Computed values

GGA-PBEsol run on delafossite PdCoO₂ (R3̄m), Rh(Pd), 25% Rh doping finished: DOS within ~0.4 eV of EF = 0.517 states/eV per atom
GGA-PBEsol run on SrRhAs (P6₃/mmc), Y(Sr), 1 out of 8 finished: DOS within ~0.4 eV of EF = 0.748 states/eV per atom
r2SCAN meta-GGA run on LiScTi₂O₆ (Pmc2₁) finished: lattice parameter along the a axis = 7.472 Å, lattice constant b = 5.089 Å, c lattice constant = 5.362 Å, crystallographic density Dx = 3.968 g/cm³, average nearest-neighbour interatomic distance = 1.909 Å, average distance from Ti to its 6 nearest neighbors = 1.976 Å
HSE06 hybrid DFT run on dicesium uranium hexabromide(111) (Fm3̄m), 6.4 Å thin film (remark: doubtful) finished: calculated energy gap = 3.1 eV
r2SCAN meta-GGA run on HfTa₄VC₄ (P2/m), neutral Vac(C) (next to 2 Hf, 3 Ta and 1 V), 30-atom simulation cell finished: DOS within ~0.4 eV of EF = 0.374 states/eV per atom
HSE06 hybrid DFT run on ZrTa2C3 (C2/c), (010) surface, 14.3 Å film finished: workfunction = 3.2 eV
GGA-PBEsol run on KCuTe, thin (112̄0)-oriented layer, approximately 11 Å thick, indexed in the ordered unit cell, with Rb on the outermost K sites finished: E_vac − E_CBM = 2.4 eV
GGA-PBEsol run on TiGeO₄ (Pmc2₁), N(O) (next to 2 Ge and 1 Ti), 1 out of 16 finished: net spin magnetization integrated over the cell = 1 Bohr magnetons, maximum local spin moment = 0.625 Bohr magnetons